- Ni9Pt2Mn (space group P4/mmm): MACE-MPA-0 (machine-learned potential) lowest optical phonon at the zone centre (negative if imaginary) 80.86 cm⁻¹
- fluorite-type strontium fluoride, (110) plane strained biaxially by +1%: PBE+D3(BJ)+SOC lowest optical phonon at the zone centre (negative if imaginary) 215.9 cm⁻¹